Calculations on Fe3Al4 (I4/mmm) with r²SCAN yield an average Bader volume of Fe of 17.5 Å^3 and an average Bader volume of Al of 9.1 Å^3.
With r2SCAN+rVV10, we obtain for InRhF6 (C2/m, No. 12) an average Bader volume of In of 11.3 Å^3, an average Bader volume of Rh of 11.9 Å^3 and an average Bader volume of F of 13.3 Å^3.
With r²SCAN, we obtain for Na3PaTi2S6 (C2/m) an average Bader volume of Na of 9.0 Å^3, an average Bader volume of Pa of 19.0 Å^3, an average Bader volume of Ti of 10.8 Å^3 and an average Bader volume of S of 29.0 Å^3.
Calculations on Zr5Ge3 (P63/mcm, No. 193) with r²SCAN yield an average Bader volume of Zr of 17.0 Å^3 and an average Bader volume of Ge of 24.7 Å^3.
With r²SCAN, we obtain for Sc4Ru3Sn (R-3m, No. 166) an average Bader volume of Sc of 10.5 Å^3, an average Bader volume of Ru of 24.2 Å^3 and an average Bader volume of Sn of 26.4 Å^3.
Calculations on KSr2NbO5 (Immm, No. 71) with r²SCAN yield an average Bader volume of K of 20.0 Å^3, an average Bader volume of Sr of 17.3 Å^3, an average Bader volume of Nb of 8.9 Å^3 and an average Bader volume of O of 15.8 Å^3.
With r2SCAN+U+rVV10, we obtain for Tl2Mn2Br7 (P-1) an average Bader volume of Tl of 29.8 Å^3, an average Bader volume of Mn of 12.9 Å^3 and an average Bader volume of Br of 35.8 Å^3.
Calculations on Mg2ScPaN4 (P2/m, No. 10) with r²SCAN yield an average Bader volume of Mg of 5.2 Å^3, an average Bader volume of Sc of 8.9 Å^3, an average Bader volume of Pa of 15.5 Å^3 and an average Bader volume of N of 15.9 Å^3.
With r²SCAN, we obtain for YScNi2Bi2 (Pm, No. 6) an average Bader volume of Y of 15.8 Å^3, an average Bader volume of Sc of 12.1 Å^3, an average Bader volume of Ni of 17.9 Å^3 and an average Bader volume of Bi of 31.7 Å^3.
With r²SCAN, we obtain for Rb2HfO2(OH)2 (C2/m) an average Bader volume of Rb of 23.8 Å^3, an average Bader volume of Hf of 10.1 Å^3, an average Bader volume of O of 16.8 Å^3 and an average Bader volume of H of 2.5 Å^3.
With r²SCAN, we obtain for PuPb2 (I41/amd) an average Bader volume of Pu of 24.7 Å^3 and an average Bader volume of Pb of 31.0 Å^3.
With r²SCAN, we obtain for Y6Ni2Ir (Immm, No. 71) an average Bader volume of Y of 20.3 Å^3, an average Bader volume of Ni of 25.5 Å^3 and an average Bader volume of Ir of 40.4 Å^3.
With r²SCAN, we obtain for ZrNbB3 (Cmcm) an average Bader volume of Zr of 11.4 Å^3, an average Bader volume of Nb of 13.4 Å^3 and an average Bader volume of B of 9.6 Å^3.
With r²SCAN, we obtain for RuGa6 (Cmcm, No. 63) an average Bader volume of Ru of 18.1 Å^3 and an average Bader volume of Ga of 15.8 Å^3.
With r²SCAN, we obtain for Cs4AgAu3 (Pmm2, No. 25) an average Bader volume of Cs of 41.6 Å^3, an average Bader volume of Ag of 38.8 Å^3 and an average Bader volume of Au of 40.5 Å^3.
Calculations on C4H4ClN3 (P21/c, No. 14) with r2SCAN+rVV10 yield an average Bader volume of C of 8.3 Å^3, an average Bader volume of H of 4.6 Å^3, an average Bader volume of N of 16.1 Å^3 and an average Bader volume of Cl of 29.7 Å^3.
Calculations on SnSeS (Pmn21, No. 31) with r2SCAN+rVV10 yield an average Bader volume of Sn of 15.5 Å^3, an average Bader volume of Se of 30.5 Å^3 and an average Bader volume of S of 28.6 Å^3.
Calculations on Sr2Rh3ZnSb4 (P-4m2, No. 115) with r²SCAN yield an average Bader volume of Sr of 19.1 Å^3, an average Bader volume of Rh of 22.7 Å^3, an average Bader volume of Zn of 16.6 Å^3 and an average Bader volume of Sb of 25.8 Å^3.
Calculations on CaNiGa3 (Cmcm, No. 63) with r²SCAN yield an average Bader volume of Ca of 13.7 Å^3, an average Bader volume of Ni of 17.0 Å^3 and an average Bader volume of Ga of 19.2 Å^3.
Calculations on Ba3As4P (Pnma, No. 62) with r2SCAN+rVV10 yield an average Bader volume of Ba of 28.6 Å^3, an average Bader volume of As of 33.5 Å^3 and an average Bader volume of P of 20.6 Å^3.
With r2SCAN+rVV10, we obtain for La6Sb2PTe3 (C2/m, No. 12) an average Bader volume of La of 24.3 Å^3, an average Bader volume of Sb of 43.0 Å^3, an average Bader volume of P of 34.7 Å^3 and an average Bader volume of Te of 43.5 Å^3.
With r²SCAN, we obtain for EuIrIn4 (Pmma, No. 51) an average Bader volume of Eu of 21.8 Å^3, an average Bader volume of Ir of 24.6 Å^3 and an average Bader volume of In of 23.7 Å^3.
Calculations on TiNi14Sn (P4/mmm, No. 123) with r²SCAN yield an average Bader volume of Ti of 9.0 Å^3, an average Bader volume of Ni of 11.2 Å^3 and an average Bader volume of Sn of 14.2 Å^3.
Calculations on Cs4Au2HI (Cmcm, No. 63) with r2SCAN+rVV10 yield an average Bader volume of Cs of 37.0 Å^3, an average Bader volume of Au of 41.9 Å^3, an average Bader volume of H of 20.5 Å^3 and an average Bader volume of I of 59.8 Å^3.
With r2SCAN+rVV10, we obtain for PdSnS4 (P2/m, No. 10) an average Bader volume of Pd of 13.9 Å^3, an average Bader volume of Sn of 14.3 Å^3 and an average Bader volume of S of 25.0 Å^3.
With r2SCAN+rVV10, we obtain for Sr4Ni (Cmce) an average Bader volume of Sr of 40.6 Å^3 and an average Bader volume of Ni of 56.9 Å^3.
With r²SCAN, we obtain for Mg6Pd7Al16 (Fm-3m, No. 225) an average Bader volume of Mg of 7.8 Å^3, an average Bader volume of Pd of 34.8 Å^3 and an average Bader volume of Al of 11.6 Å^3.
With r²SCAN, we obtain for PrYbS3 (Cmcm, No. 63) an average Bader volume of Pr of 19.5 Å^3, an average Bader volume of Yb of 14.3 Å^3 and an average Bader volume of S of 28.1 Å^3.
With r²SCAN, we obtain for Sc4Co3Pd (P4/mmm, No. 123) an average Bader volume of Sc of 10.8 Å^3, an average Bader volume of Co of 20.6 Å^3 and an average Bader volume of Pd of 24.8 Å^3.
With r²SCAN, we obtain for tetragonal Er2Ge2O7 an average Bader volume of Er of 12.5 Å^3, an average Bader volume of Ge of 7.9 Å^3 and an average Bader volume of O of 14.2 Å^3.
With r²SCAN, we obtain for CaSi2 (P4332, No. 212) an average Bader volume of Ca of 14.7 Å^3 and an average Bader volume of Si of 24.8 Å^3.
Calculations on TlAlO2 (R32, No. 155) with r²SCAN yield an average Bader volume of Tl of 24.6 Å^3, an average Bader volume of Al of 3.5 Å^3 and an average Bader volume of O of 15.7 Å^3.